At the GW (G0W0@PBE) level, monoclinic ordered ZnS0.25Te0.75 in Cm, no. 8 shows an energy at which optical absorption first reaches 10 per micrometre of 3.284 eV, a power reflection coefficient at 589 nm of 24.87 %, a n at 589 nm of 2.983, an extinction coefficient k at 589 nm of 0.129, a n at 193 nm of 1.780 and an extinction coefficient k at 193 nm of 2.658.
According to HSE, a neutral Ca vacancy defect in hexagonal Hf3CaN4 in P63/mmc, no. 194 (48-atom cell) has an average DOS within approximately ±0.4 eV of the Fermi level of 0.169 states/eV per atom.
At the MACE-MPA-0 (machine-learned potential) level, a substitutional In impurity at the Ga site (12-fold site) in hexagonal Ga2Ir in P-62m, no. 189 (1 in 18) shows an energy of substitution of 1.0 eV.
At the HSE level, O substituting for N in YZr4N4 in I4/m (1 in 16) shows an energy of substitution of -1.4 eV.